Task: estimate the DFT-PBEsol result for In2AlP3 (P-3m1) (-1% equibiaxial strain in (0001)).
Answer: resistivity times mean free path, ρλ (along c) 11.49 10⁻¹⁶ Ω m², energy relative to the unstrained cell 1.421 meV/atom and mean in-plane stress, positive in tension -1.356 GPa

Q: What does r2SCAN+rVV10 give for RuIrNiAl3 (P4mm)?
A: The resistivity times mean free path, ρλ (along c) is 27.09 10⁻¹⁶ Ω m².

Q: What does DFT-r2SCAN give for LaV2Si2C (P4/mmm) (in the LaMo2Si2C lattice)?
A: The resistivity times mean free path, ρλ (along c) is 31.66 10⁻¹⁶ Ω m².

Q: What does DFT-r2SCAN give for HfWGeSi3 (P4mm)?
A: The resistivity times mean free path, ρλ (along c) is 31.78 10⁻¹⁶ Ω m².

Q: What does DFT-r2SCAN give for HfLi (P4/nmm)?
A: The resistivity times mean free path, ρλ (along c) is 19.11 10⁻¹⁶ Ω m².

Q: What does DFT-r2SCAN give for Sc2PtAg (P4/mmm)?
A: The resistivity times mean free path, ρλ (along c) is 8.804 10⁻¹⁶ Ω m².

Q: What does DFT-PBEsol give for TiCuZn (P6_3/mmc)?
A: The resistivity times mean free path, ρλ (along c) is 8.838 10⁻¹⁶ Ω m².

Q: What does DFT-PBEsol give for LaCu2B2C (I4/mmm) (in the LaIr2B2C lattice)?
A: The resistivity times mean free path, ρλ (along c) is 11.48 10⁻¹⁶ Ω m².

Task: estimate the DFT-r2SCAN result for ScTi2InC (P4/mmm).
Answer: resistivity times mean free path, ρλ (along c) 14.45 10⁻¹⁶ Ω m²

Task: estimate the DFT-PBEsol result for CaCu3Si (I4mm) (in the CaPt3Si lattice).
Answer: resistivity times mean free path, ρλ (along c) 10.38 10⁻¹⁶ Ω m²

Q: What does DFT-PBEsol give for AgGa2Ge (P4/mmm) (on the lattice of MgGa2Ge)?
A: The resistivity times mean free path, ρλ (along c) is 7.544 10⁻¹⁶ Ω m².

Task: estimate the DFT-r2SCAN result for LaNiAl3 (I4mm).
Answer: resistivity times mean free path, ρλ (along c) 14.46 10⁻¹⁶ Ω m²

Q: What does DFT-r2SCAN give for Co2Si2Ge (P-3m1)?
A: The resistivity times mean free path, ρλ (along c) is 31.12 10⁻¹⁶ Ω m².

Task: estimate the DFT-r2SCAN result for YTi2N3 (P-3m1).
Answer: resistivity times mean free path, ρλ (along c) 17.49 10⁻¹⁶ Ω m²

Task: estimate the DFT-r2SCAN result for CoGe2 (I4/mcm).
Answer: resistivity times mean free path, ρλ (along c) 16.65 10⁻¹⁶ Ω m²

Task: estimate the DFT-r2SCAN result for V2W2CN (I-4m2) (in the Ti2W2CN lattice).
Answer: resistivity times mean free path, ρλ (along c) 11.30 10⁻¹⁶ Ω m²

Q: What does DFT-PBEsol give for CaSc2Pt3 (P4/mmm)?
A: The resistivity times mean free path, ρλ (along c) is 9.993 10⁻¹⁶ Ω m².

Q: What does DFT-r2SCAN give for BaPdGa (P4/nmm)?
A: The resistivity times mean free path, ρλ (along c) is 30.14 10⁻¹⁶ Ω m².

Task: estimate the DFT-r2SCAN result for Hf2WC3 (P-3m1).
Answer: resistivity times mean free path, ρλ (along c) 23.07 10⁻¹⁶ Ω m²

Task: estimate the DFT-r2SCAN result for Pd2InAl (P4/mmm).
Answer: resistivity times mean free path, ρλ (along c) 11.69 10⁻¹⁶ Ω m²

Q: What does DFT-PBEsol give for RuZn2 (P4/mmm)?
A: The resistivity times mean free path, ρλ (along c) is 11.96 10⁻¹⁶ Ω m², the Poisson's ratio (Hill average) is 0.335, the longitudinal speed of sound in a polycrystal is 4.943 km/s, the transverse speed of sound in a polycrystal is 2.460 km/s and the elastic Debye temperature is 321.8 K.

Task: estimate the DFT-r2SCAN result for BaLaAu2Sn2 (P-3m1).
Answer: resistivity times mean free path, ρλ (along c) 23.60 10⁻¹⁶ Ω m²

Task: estimate the DFT-PBEsol result for AgIn (P4/nmm).
Answer: resistivity times mean free path, ρλ (along c) 9.678 10⁻¹⁶ Ω m²

Q: What does DFT-PBEsol give for Ba3InO (Pm-3m) (+3% biaxial (001) strain at constant perpendicular cell length)?
A: The resistivity times mean free path, ρλ (along c) is 16.80 10⁻¹⁶ Ω m² and the mean in-plane stress, positive in tension is 2.034 GPa.

Q: What does DFT-PBEsol give for Ni2AgAl3 (P4/mmm)?
A: The resistivity times mean free path, ρλ (along c) is 9.326 10⁻¹⁶ Ω m².

Q: What does DFT-r2SCAN give for Pd5In (P4/mmm) (in the Au5In lattice)?
A: The resistivity times mean free path, ρλ (along c) is 13.34 10⁻¹⁶ Ω m².

Task: estimate the DFT-r2SCAN result for TiNbMo3 (R3m).
Answer: resistivity times mean free path, ρλ (along c) 10.90 10⁻¹⁶ Ω m²

Q: What does DFT-r2SCAN give for ZrCoGe2Si2 (R3m) (in the TiCoGe2Si2 lattice)?
A: The resistivity times mean free path, ρλ (along c) is 16.16 10⁻¹⁶ Ω m².

Task: estimate the DFT-r2SCAN result for VWGe2Si2 (P4mm).
Answer: resistivity times mean free path, ρλ (along c) 43.70 10⁻¹⁶ Ω m²

Task: estimate the DFT-r2SCAN result for Cu2PtIn (I4/mmm) (in the Rh2PtIn lattice).
Answer: resistivity times mean free path, ρλ (along c) 7.918 10⁻¹⁶ Ω m²

Q: What does DFT-r2SCAN give for LaZnGe (P6/mmm)?
A: The resistivity times mean free path, ρλ (along c) is 15.93 10⁻¹⁶ Ω m².

Q: What does DFT-r2SCAN give for Ca3Ag2 (P-3m1)?
A: The resistivity times mean free path, ρλ (along c) is 15.85 10⁻¹⁶ Ω m².